Computed values

Task: estimate the B3LYP-D4/C-PCM with no outer waters result for aqueous-phase [Sb(OH)3] (trig. pyramidal, 2S + 1 = 1).
Answer: shortest bond length from Sb to hydroxide 2.009 Å and longest bond length from Sb to hydroxide 2.023 Å